DFT results

## bare (111)-oriented copper surface, surface Cu atom (bonded to 9 Cu, and to P of the adsorbate; 0.3 Å above the adsorbate-free surface's top heavy atom) beside intact adsorbed P(NMe2)3, coverage 1.14 per nm²
RPBE ΔSCF on r²SCAN+rVV10 geometries results
remark: its lab check passed, but had no case like this
binding energy of the Cu 2p3/2 photoemission line (zero at the Fermi level, calibrated using one measured line): 932.97 eV
Cu 2p3/2 BE shift from the substrate signal: 0.16 eV